At the HSE06 on r2SCAN+rVV10 geometries level, antipolar Pbca-Hf0.5Zr0.5O2 with 12.5% of the host cations replaced by aluminum and 3.12% of the oxygen sites left vacant to compensate (polar-phase (001) in-plane lattice, ε_∥ = +2%, this phase in its lowest-energy epitaxial orientation, single quasirandom Hf14Zr14Al4O62 supercell) (remark: not checked against measurements) shows an E − E(monoclinic film) of 117.2 meV per formula unit.
At the HSE06 on r2SCAN+rVV10 geometries level, the polar Pca2₁ phase of ZrO2 with 12.5 cat.% Al and compensating vacancies on 3.12% of O sites (polar-phase (001) in-plane lattice, ε_∥ = 0%, this phase in its lowest-energy epitaxial orientation, single quasirandom Zr28Al4O62 supercell) (remark: not checked against measurements; the best-oriented polar phase is strongly distorted) shows an E − E(monoclinic film) of 33.8 meV per formula unit.
At the HSE06 on r2SCAN+rVV10 geometries level, La-doped tetragonal (P42/nmc) ZrO2 with La on 6.25% of cation sites and compensating vacancies on 1.56% of O sites (polar-phase (111) in-plane lattice, ε_∥ = +3%, this phase in its lowest-energy epitaxial orientation, single quasirandom Zr30La2O63 supercell) (remark: the same calculation in r2SCAN+rVV10 missed its lab check; the tetragonal cell is distorted, and is tetragonal only on average) shows an E − E(monoclinic film) of 13.5 meV per formula unit.